Calculated properties

compound; case; functional; remark; ⁴⁷Ti isotropic hyperfine coupling constant [MHz]; ⁴⁷Ti anisotropic hyperfine coupling b (A∥ = a + 2b) [MHz]
anatase (TiO2); Fe-on-Ti substitution, charge -2, spin 2, about D2d symmetry, nucleus: Ti with 6 O at 1.83 to 2.00 Å, 3.75 Å from the atom with the most spin, mean of 4 alike; PBEsol on HSE06 geometries; hardly checked against measurements for such a metal; -0.77; 0.25